{"formula": "SrAu2S2", "sg": "I4_1/amd", "xc": "r2SCAN+rVV10", "E_hull [meV atom⁻¹]": 6, "cohesive energy [eV atom⁻¹]": 4.17, "density [g cm⁻³]": 7.64, "formation energy with SOC [eV atom⁻¹]": -1.009}
{"formula": "Sr3PBr3", "sg": "I4_132", "xc": "r2SCAN+rVV10", "E_hull [meV atom⁻¹]": 0.0, "cohesive energy [eV atom⁻¹]": 4.06, "density [g cm⁻³]": 3.74}